DFT results

An O atom (bonded to 1 In, 2 Ga and 1 Zn at 1.83 to 2.29 Å) in amorphous InGaZnO₄ with a low mass density of 5.24 g cm⁻³ (sample 3, generated by quenching, no defect introduced) was studied in HSE06 on r²SCAN geometries (remark: such values missed their lab check; a learned potential made the glass), where its oxygen-17 quadrupolar coupling C_Q equals -3.59 MHz. gaseous In(CF3)3 (name: tris(trifluoromethyl)indium) was studied in binary-encounter-Bethe (BEB) theory on Hartree-Fock orbitals with an ωB97M-V threshold (remark: not checked against measurements), where its total electron ionization cross section at 12 eV equals 0.109 Å², its total electron ionization cross section at 15 eV equals 0.513 Å², its total electron ionization cross section at 20 eV equals 1.51 Å², its total electron ionization cross section at 30 eV equals 5.62 Å², its total electron ionization cross section at 50 eV equals 11.3 Å² and its total electron ionization cross section at 70 eV equals 13.9 Å². Within HSE, a Te-for-Ge substitution (Te(Ge)) in ordered Ge₀.₂₅Si₀.₇₅ (P-4m2) (chemically ordered alloy) is found to have a nearest-neighbour distance d_NN of Te (neighbour: Si), charge +1 of 2.62 Å, a displacement of Te from the lattice site in charge state +1 of 0.06 Å, a nearest-neighbour distance d_NN of Te (neighbour: Si), charge 0 of 2.60 Å and a displacement of Te from the lattice site in charge state 0 of 0.16 Å. the gas-phase dissociative electron attachment e⁻ + AlHPh → AlH⁻ + Ph was studied in CCSD(T)//ωB97X-D3(BJ) (remark: not checked against measurements), where its thermodynamic energy threshold E_thr at 0 K equals 2.20 eV. Within optB88-vdW//rev-vdW-DF2, the conversion of adsorbed CCHCHC(CH)CHC and adsorbed oxygen into adsorbed CCHCHC(C)CHC and adsorbed OH on Rh(111) (remark: not checked against measurements) is found to have a reaction energy relative to isolated adsorbed species, without coadsorbate interactions of 0.10 eV. Within optB88-vdW//rev-vdW-DF2, MoF₆ on Mo(110) with 3.6 preadsorbed CH₃ per nm² (lateral cell area: 1.12 nm²) (remark: the same calculation in rev-vdW-DF2 missed its lab check on clean surfaces; it may split as it lands) is found to have a ΔE_ads (negative for stable adsorption) of -3.05 eV and a change in adsorbate binding energy from the clean surface (positive = weakened, negative = strengthened) of -0.24 eV. Within LAK on r²SCAN geometries, an O atom (bonded to 2 Ga and 1 Zn; 3.74 Å from the defect) at interstitial H (charge -1; as a hydroxyl; nearest metals Zn at 2.3 Å, Zn at 2.4 Å, Ga at 2.5 Å, In at 2.7 Å and In at 3.0 Å) in amorphous indium gallium zinc oxide with an atomic ratio of In:Ga:Zn = 1:2:1 (remark: such values missed their lab check; a learned potential made the glass; metals trap two of the electrons, and in HSE06 such forms are almost never as stable as charge +1) is found to have an oxygen-17 quadrupolar coupling C_Q of 5.17 MHz. Within r²SCAN+rVV10, the reaction Hacac → acac* + H* (by O-H scission; Hacac = acetylacetone (enol)) on bare (111) face of platinum (slab cell with a surface area of 1.07 nm²) (remark: not checked against measurements; its electronic state is in doubt) is found to have a reaction energy to the adsorbed products, relative to the separated reactants of -1.00 eV. Within binary-encounter-Bethe (BEB) theory on Hartree-Fock orbitals with an ωB97M-V threshold, gaseous GeCl2(NMe2)2 (name: dichlorobis(dimethylamino)germane) (remark: not checked against measurements) is found to have a σ_max (total electron-impact ionization) of 23.7 Å² and a position of the maximum in the electron ionisation cross-section of 75 eV. A Pt-for-Ga substitution (Pt(Ga)) in wurtzite GaN (M_tot = 1 μ_B at q = +2, M_tot = 2 μ_B at q = +1) was studied in DD-r²SCAN, where its ε(+1/+2) − E_v equals 0.57 eV and its E_c − ε(+1/+2) equals 3.12 eV. Within HSE06 + transition-state theory with a kT/h prefactor, a near-interface Ge dangling-bond defect backed by one Ge and two Si at SiO₂ on relaxed Si₀.₂₅Ge₀.₇₅(001) (1.4 Å into the Si0.25Ge0.75 from interface 1, total charge +1, reaction: Ge-H + H in a bond of the channel → bare Ge + H2) (remark: one path at one site in one model; this method missed its lab check) is found to have a zero-point-corrected log10 of the reverse reaction rate in s⁻¹ at 125 °C of 2.5 and a zero-point-corrected log10 of the reverse reaction rate in s⁻¹ at 400 °C of 7.0. Within HSE, polar orthorhombic (Pca21) HfO2 with Yb on 18.8% of the cation sites and compensating vacancies on 4.69% of the O sites (stress-free, one quasi-random Hf26Yb6O61 cell) (remark: the polar phase is strongly distorted; a more distorted form of the stress-free polar phase is lower) is found to have a mean static relative permittivity at constant strain of 22.7, a static dielectric constant along the long a axis at fixed strain of 19.6, a static dielectric constant along b at fixed strain of 23.0 and an ε_c at fixed strain (static, polar axis) of 25.6. the ligand dissociation Al(CH₃CH(CH₂)CH₃)2Br(ad) → Al(CH₃CH(CH₂)CH₃)Br(ad) + CH₃CH(CH₂)CH₃(ad) on Al₃Ti(110) (Al-terminated) was studied in harmonic transition-state theory on RPBE//rev-vdW-DF2 (remark: no saddle, as the path falls straight to the products), where its log10(k_f/s⁻¹) at 200 °C equals 12.7, its log10(k_f/s⁻¹) at 300 °C equals 12.7, its log10(k_f/s⁻¹) at 400 °C equals 12.7, its log10 k_b (s⁻¹ per site, unit coverages) at 300 °C equals 7.1 and its log10 of the reactive sticking coefficient at 300 °C equals -6.7. Within HSE, Al₀.₈₃Sc₀.₁₇N (wurtzite), O content 12.5% of anion sites, compensating cation vacancies 4.17% of cation sites (no applied stress, one SQS realization with cell contents Al₃₈Sc₈N₄₂O₆) (remark: not checked against measurements) is found to have a cell parameter a of 3.188 Å and a c-axis lattice parameter of 4.963 Å. Within r²SCAN-D4//ωB97X-D3(BJ), the gas-phase dissociative electron attachment e⁻ + Mo(O)EtCl → MoEtCl⁻ (rearranged) + O (remark: not checked against measurements; a ground state's spin is unsure) is found to have a thermodynamic energy threshold E_thr at 0 K of 5.31 eV. Within HSE06 (relaxed in HSE06), N on O's site in amorphous In-Zn oxide (In:Zn = 2:1) (at an O site originally bonded to In at 2.13 Å, In at 2.17 Å, In at 2.18 Å, In at 2.24 Å) (remark: a learned potential made the glass; not checked against measurements, and a related check on crystals missed; one site in one model; the glass itself moved as HSE06 relaxed it) is found to have an energy of the oxygen vacancy filling reaction with half a molecule of N₂ (defect charge +2 unfilled and -1 filled, Fermi level at the conduction band minimum, negative if favoured) of 2.64 eV. polar orthorhombic (Pca21) Hf₀.₅Zr₀.₅O₂ ((001) film, -1% biaxial strain, Hf₁₆Zr₁₆O₆₄ SQS cell, homogeneous polarization switching via the tetragonal phase) was studied in HSE06 on r²SCAN+rVV10 geometries, where its computed E_gap (at the transition state) equals 6.05 eV. wurtzite AlN alloyed with Zn and Si at 16.7% and 16.7% of the cation sites, respectively (film orientation (0001), +2% biaxial strain, single quasi-random Al₃₂Zn₈Si₈N₄₈ supercell, mono-domain) was studied in r²SCAN (remark: the same calculation in r2SCAN+rVV10 missed its lab check), where its effective piezoelectric coefficient d33,f of a clamped film along the film normal equals 4.44 pm/V. V3B4 (Immm) was studied in HSE (remark: not checked against measurements), where its G/A (ballistic) across (111) equals 0.766 ×10¹⁵ S/m² and its average Sharvin conductance per unit area over all plane orientations equals 0.762 ×10¹⁵ S/m². Within HSE06-D3(BJ)//r²SCAN+rVV10, the etch step (*Si)2(*SiF)SiF + HF(g) → (*Si)2SiF2 + *SiHF (HF breaking the Si-Si dimer bond; biaxially strained by -2%) on Si(100)-(2×1), with one F on each dimer atom (1.14 nm² cell) (remark: r2SCAN+rVV10 missed its lab check on barriers) is found to have an activation energy from the adsorbed state of 1.61 eV, a ΔE‡ measured from the separated reactants of 1.30 eV, a reverse barrier of 2.61 eV and an overall E_a (max. rise from any state to a later state) of 1.61 eV. Within r²SCAN, a missing N atom (v(N)) in beta-Si₃N₄ (at the N site with 3 Si neighbors (average distance 1.73 Å), spin moment 0 μB in the +1 charge state and 1 μB in the 0 charge state) is found to have a generalized coordinate change ΔQ, charge states +1/0 of 2.31 amu^½ Å and a largest single-atom relaxation between charge states +1 and 0 of 0.23 Å. Within rev-vdW-DF2//r²SCAN+rVV10, the reaction H(g) + CH3* → CH2* + H2(g) (abstraction by a radical) at a surface Si atom on otherwise H-covered 4H-SiC(11-20) (C-H at a neighbouring site, 1.07 nm² periodic surface cell) (remark: not checked against measurements) is found to have an adsorption energy before reaction (negative if bound) of -0.03 eV and an E_rxn (separated products vs. separated reactants) of -0.29 eV. a 3-atom Cu cluster on bare Si0.5Ge0.5(100), with buckled dimers (p(2×2)) (lowest-energy structure lying parallel to the surface) was studied in r²SCAN+rVV10, where its minimum Cu–Cu distance within the cluster equals 2.37 Å, its shortest interatomic distance to Si in the surface equals 2.28 Å, its Q_Bader of the cluster equals 0.14 e, its μ_spin(cluster), Hirshfeld equals 0.0 Bohr magnetons and its cluster–support adhesion energy, E_adh (gas-phase cluster fixed in the adsorbed geometry as reference, positive for binding) equals 6.58 eV. Within r²SCAN, the Σ41 (443)[1-10] symmetric tilt grain boundary in CsCl-type RhAl (remark: not checked against measurements; a lower structure may exist) is found to have a work of separation (W_sep) of 3.12 J m⁻². bulk tetragonal (P42/nmc) HfO2 (clamped to the polar phase's lattice in its (100) plane, pseudocubic indices, fourfold axis in the plane along the polar phase's long axis) was studied in LDA on r²SCAN+rVV10 geometries (remark: not checked against measurements), where its computed E_gap equals 4.48 eV. Within r²SCAN+rVV10, vacancy-compensated Sr-doped Pca2₁ ZrO₂, Sr on 3.12% of cation sites and vacancies on 1.56% of O sites (one Zr₃₁SrO₆₃ quasi-random supercell as a single-domain (111) film, equibiaxial strain of +2%, Voigt axes set with 1 on the long axis and 3 on the polarization vector counted from the fluorite structure) (remark: not checked against measurements) is found to have an elastic modulus C44 of 76 GPa, an elastic modulus C55 of 61 GPa and an elastic modulus C66 of 94 GPa. the coincidence interface of tetragonal MoSi2(110) with two sheets of graphene (supercell with 4:13 surface unit cells, rotation angle 13.9°, in-plane strains in graphene of 2.1% and 1.8%) was studied in rev-vdW-DF2 (remark: not checked against measurements; an idealized interface; its electronic or magnetic state is unsure), where its W_cl inside MoSi₂ (interfacial MoSi₂ layer stays attached) equals 4.37 J m⁻². HfCl4 adsorbed on a full inhibitor layer of 1,2,4-triazole (bound by triazole → C2H2N3* + ½ H2; 5.4 per nm²) on bare Cu(111) (1.48 nm² cell) was studied in rev-vdW-DF2//r²SCAN+rVV10 (remark: not checked against measurements), where its non-dissociative adsorption energy (negative if bound) equals -1.48 eV. Within r²SCAN+rVV10, an unsupported c-ZrO₂(111) film (P-43m, 5 cation layers) (HF coverage of 1 per 45 Å² on each side) (remark: not checked against measurements; the film left that phase as it relaxed, and what it became depends on the search) is found to have a surface excess energy per unit area relative to the parent crystal and gaseous HF at 0 K, averaged over both sides of 0.525 J m⁻² and an E − E_ref (ref.: bulk monoclinic P21/c with isolated HF at 0 K) of 236.2 meV per cation. Within LAK on r²SCAN geometries, a Ga atom (bonded to 5 O at 1.85 to 2.03 Å) in amorphous indium gallium zinc oxide with an atomic ratio of In:Ga:Zn = 1:3:2 (sample 7, generated by quenching, no defect introduced) (remark: such values missed their lab check; a learned potential made the glass) is found to have a C_Q (e²qQ/h) of ⁷¹Ga of 5.1 MHz. interstitial O in a stack of monoclinic ZrO2(010) between TiN(001) electrodes (4.1 Å inside the electrode from interface 1, 9.2×10¹³ per cm²) was studied in GGA-PBEsol (remark: one site in one model; the defect moves or rebonds away from this site; only metastable here; not checked against measurements), where its formation energy at the Fermi energy of the electrode, using the O₂ molecule as the chemical potential reference equals 1.34 eV. vacancy-compensated Ga-doped Pca2₁ Hf₀.₅Zr₀.₅O₂, Ga on 6.25% of cation sites and vacancies on 1.56% of O sites ((001) thin film, in-plane biaxial strain +2%, one Hf₁₅Zr₁₅Ga₂O₆₃ quasirandom supercell, homogeneous ferroelectric switching along the Pbcm path in which O²⁻ penetrates the cation planes) was studied in DFT-LDA (remark: the same calculation in r2SCAN+rVV10 missed its lab check; real films switch at far lower fields), where its intrinsic coercive field for forward switching, from the steepest slope of the energy path equals 17.1 MV/cm and its intrinsic E_c from the steepest slope of the path (backward) equals 15.8 MV/cm.